First-principles data

crystal & symmetry & system & theory & remark & result \\
\hline
the reaction HfNBr2* → HfBr2* + N* on Hf/N-terminated HfN(100) & - & - & harmonic transition-state theory on RPBE//rev-vdW-DF2 & the program warned about an electronic state & base-10 logarithm of the forward reaction rate constant in s⁻¹ at 200 °C -20.6; base-10 logarithm of the forward reaction rate constant in s⁻¹ at 300 °C -14.8; base-10 logarithm of the forward reaction rate constant in s⁻¹ at 400 °C -10.7; log10(k$_{rev}$/s⁻¹) at 300 °C, per site at unit coverages 6.4 \\
a-Al$_{2}$O$_{3}$ (7.2 OH/nm²) & - & reaction TiCl4 → TiCl3* + Cl*, 10 Pa gas pressure, 1.11 nm² cell & transition-state theory on ωB97M-V//r2SCAN+rVV10 & r2SCAN+rVV10 missed its lab check on sticking probabilities; an unconfirmed saddle; one patch of a glass that a learned potential made; other bonds change too; the product can fall back, so it assumes a further step that takes 1 s; the saddle may be that of another motion; the slab has a lower form; with estimated vibrations & log10 of net reaction events per site per second at 150 °C, disregarding competing reactions -3.5; log10 of net reaction events per site per second at 250 °C, disregarding competing reactions -2.9; log10 of net reaction events per site per second at 350 °C, disregarding competing reactions -3.3; log10 of net reaction events per site per second at 450 °C, disregarding competing reactions -4.7 \\
wurtzite cadmium selenide & - & As substituting for Cd & r2SCAN+rVV10 & - & nearest-neighbor As-Se distance (charge state 0) 2.60 angstrom; arsenic displacement from the lattice site in the 0 charge state 0.67 angstrom \\
the reaction Ru(CH3)Cl3* + H* → RuCl3* + CH4* on Al-terminated RuAl(100) & - & - & harmonic transition-state theory on optB88-vdW//rev-vdW-DF2 & the same calculation in rev-vdW-DF2 missed its lab check on barriers; a bond is so stretched that an adsorbate may be little more than its pieces & log10(k$_{rev}$/s⁻¹) at 300 °C, per site at unit coverages 5.2 \\
amorphous multicomponent oxide with In, Ga and Zn cations in a mole ratio of 2:1:1 & - & In atom (bonded to 5 O; 3.83 Å from the defect) at an O vacancy holding one H (charge +1; as H on metal; the missing O was bonded to 1 In, 1 Ga and 1 Zn; nearest metals Ga at 1.7 Å, Zn at 2.1 Å, In at 2.1 Å, In at 3.6 Å and In at 3.8 Å) & r2SCAN & not checked against measurements; a learned potential made the glass; without the cell's charged background, about 0.2 eV higher per unit of positive charge; with the core hole its sign may differ & In 1s BE shift (initial state only) vs. mean In BE of the defect-free film -0.01 eV; initial-state chemical shift of the In 1s XPS binding energy from the same atom's defect-free value 0.03 eV \\
polar orthorhombic (Pca21) HfO2 with Si on 12.5% of the cation sites, with the dopants filling adjacent cation planes in turn, normal to the polar phase's a axis & - & stress-free, Hf28Si4O64 cell, single domain, axis 1 the long one and 3 along the polarization as counted from fluorite & r2SCAN+rVV10 & not checked against measurements & piezoelectric stress coefficient e$_{33}$ -1.22 C m⁻²; piezoelectric stress coefficient e$_{31}$ -1.38 C m⁻²; piezoelectric stress coefficient e$_{32}$ -1.26 C m⁻²; piezoelectric stress coefficient e$_{15}$ -0.22 C m⁻²; piezoelectric stress coefficient e$_{24}$ 0.76 C m⁻² \\
substitutional Al on the Se site in freestanding 2H-WSe$_{2}$ monolayer & - & - & HSE06 & not checked against measurements & formation energy when neutral (from fcc Al and solid Se) 3.78 eV \\
clean Si(001)-(2×1) with a subsurface Ge atom under the reaction site & - & reaction PH3(g) → PH2* + H* (dissociative adsorption) at the two atoms of one dimer (bare Si and bare Si), slab model with a 2.36 nm² lateral cell & r2SCAN+rVV10 & - & P–Si distance for the bond formed in the reaction, in the product 2.27 angstrom; H–Si distance for the bond formed in the reaction, in the product 1.49 angstrom \\
an O vacancy near the interface of amorphous Al2O3 on amorphous SiO2 & - & 5.2 Å into the amorphous Al2O3 from interface 1, at a site bonded to 4 Al & TASK & one site in one model; a metastable level in HSE06; includes a wider rearrangement of the stack; not converged with the cell's size; the same calculation in HSE06 missed its lab check & E(+1/0) − E$_{V}$, with E$_{V}$ of amorphous Al$_{2}$O$_{3}$ 3.50 eV \\
(benzene)(1,3-cyclohexadiene)ruthenium adsorbed on diamond(100)-(2×1), with one H on each dimer atom & - & coverage 0.99 per nm², intact & r2SCAN+rVV10 & not checked against measurements & adsorption energy E$_{ads}$ (negative = exothermic) -0.57 eV \\
4H-SiC & P63mc & Na on Si's site, on the 2a site with 4 C neighbours at a mean 1.88 Å & r2SCAN & this charge state isn't settled & nearest-neighbor Na-C distance (charge state +1) 2.21 angstrom; sodium displacement from the lattice site in the +1 charge state 0.05 angstrom \\
a parallel bilayer of H-MoTe2 sliding from AbA BcB to AbA CaC stacking & - & at +1% biaxial strain, sites lettered from the bottom, anions in capitals & r2SCAN+rVV10 & not checked against measurements & fixed lattice constant (a = (1 + ε)a$_{monolayer}$ at the applied strain ε) 3.572 angstrom; electrostatic potential step change (top − bottom, in vacuum) 114.4 mV; 2D switchable OOP polarization (half the absolute change in dipole moment per area) 0.506 pC/m; energy per unit area required to separate the layers 20.87 meV/Å²; sliding energy barrier 19.44 meV per unit cell; area-normalized sliding barrier 1.760 meV/Å² \\
amorphous SiOCN with 11% H (modelled as Si40O40N18C10H14) & - & reaction Si-C + H2 → Si-H + H-C of one molecule with one Si-C bond, at one 1.93 Å bond picked as typical, with the attacked Si bonded to 1 O, 1 N and 2 C, and the leaving C to 4 Si at angles of 102°, 107° and 113° to the bond, at the transition state & r2SCAN+rVV10 & the glass is a bond-switching model; other bonds change too & partial-Hessian imaginary frequency (remaining host atoms fixed) 1044 cm⁻¹; Si–C distance (attacked atom to leaving atom) 2.27 angstrom; distance between the attacked Si and the attacking H of the molecule 1.61 angstrom; distance between the molecule's attacking and transferred hydrogen atoms 1.06 angstrom; distance d(C–H) between the leaving and transferred atoms 1.38 angstrom \\
a-TiO$_{2}$ (4.1 OH/nm²) & - & reaction O-[C3H9Si]* + Ru(EtCp)2 → O-Ru(EtCp)* + [C3H9Si]EtCp (Ru(EtCp)2 = bis(ethylcyclopentadienyl)ruthenium) at a full inhibitor layer of (dimethylamino)trimethylsilane (bound by SiMe3(NMe2) + H* → SiC3H9* + C2H7N; 3.4 per nm²), less one molecule per cell,, 10 Pa gas pressure, 1.46 nm² cell & transition-state theory on HSE06-D3(BJ)//r2SCAN+rVV10 & not checked against measurements; one patch of a glass that a learned potential made; with estimated vibrations & log10 of the rate constant from the adsorbed state in s⁻¹ at 250 °C -29.4 \\
m-hafnia & - & Rh substituting for Hf, total spin moment of 0 μB in the -3 charge state and 1 μB in the -4 charge state, with a metastable structure in the -3 charge state & HISS + one-dimensional multiphonon theory with HSE06 coupling & a lower electronic state was found; one charge is never the lowest (negative U); the repulsion is overstated; depends on where the coupling is taken; such values missed their lab check badly, and real capture can be far faster & electron trapping cross-section at 300 K, direct multiphonon mechanism, trap charge -3 before capture 2.9e-22 cm² \\
titanium monosilicide & Pnma & (101)-oriented surface, outer planes as cut: Ti/Ti/TiSi/Si at depths of 0.0/0.4/1.4/1.8 Å, axes: 6.5 × 3.6 × 5.0 Å & RPBE//rev-vdW-DF2 & not checked against measurements & work function 3.45 eV \\